single niobium atom on the (100) face of copper by r²SCAN+rVV10 => d_TS(ad–Cu), shortest, lowest-barrier hop 2.41 angstrom, h_TS of the easiest hop (zero at the clean surface's outermost atom) 1.85 angstrom, net Bader charge at the saddle point of the lowest-energy hopping path 0.61 e, adatom spin moment magnitude (Hirshfeld) at the lowest-barrier hopping saddle point 2.80 μ_B